First-principles data

[r2SCAN+U] lanthanum iron iridium oxide (La2FeIrO6) [P21/c]: largest atomic moment = 3.91 μB, magnetisation = 0.00 T, lead of parallel spins over the best other order = -10 meV per magnetic atom
[DFT-r2SCAN] La5CuTi2O7S5 [Pmm2] (remark: the magnetic order is undecided): largest atomic moment = 0.23 μB, magnetisation = 0.01 T, size of the spin polarisation at Fermi level = 18 %
[DFT-r2SCAN] GeV2O6 [P42/mnm]: largest atomic moment = 0.79 μB, magnetisation = 0.00 T, lead of parallel spins over the best other order = -17 meV per magnetic atom
[r2SCAN+U] lanthanum iron vanadium oxide (La2FeVO6) [P-1] (remark: the magnetic order is undecided): largest atomic moment = 3.43 μB, magnetisation = 0.00 T, lead of parallel spins over the best other order = -13 meV per magnetic atom